Computed values

Compound	System	Theory	Remark	Result
WCl5/Ti(0001), clean surface	coverage 0.84 per nm², intact	r2SCAN+rVV10	the slab's magnetism is unchecked; the slab's magnetism is probably much exaggerated; at best metastable, as a reacted form is lower in r2SCAN+rVV10	Φ(with adsorbate) − Φ(without adsorbate) 0.86 eV; adsorbate spin magnetic moment from Hirshfeld partitioning (absolute value) 0.15 μB
Al(CH3)3 on Cl-precovered Mo(110) (5.3 Cl/nm²)	1.12 nm² cell	rev-vdW-DF2	an adsorbed state may be short-lived	change in surface work function after adsorption -0.39 eV; highest harmonic vibrational frequency of the adsorbate 3009 cm^-1
adsorbed Al(CH3)3 on RhAl(110) (mixed Al/Rh termination, Al precoverage 15.8 nm⁻²)	1.01 nm² cell	rev-vdW-DF2	-	change in surface work function after adsorption -0.07 eV; highest harmonic vibrational frequency of the adsorbate 3016 cm^-1
CH3 adsorbed on C-precovered (12.1 nm⁻²) Al-terminated Al3Ti(110)	1.4 nm² cell	rev-vdW-DF2	the surface itself rearranges; the layer rearranges into a lower form than its reference; the search may have missed a lower arrangement of the layer; may include a further rebuilding of the surface	change in surface work function after adsorption -0.29 eV; highest harmonic vibrational frequency of the adsorbate 3009 cm^-1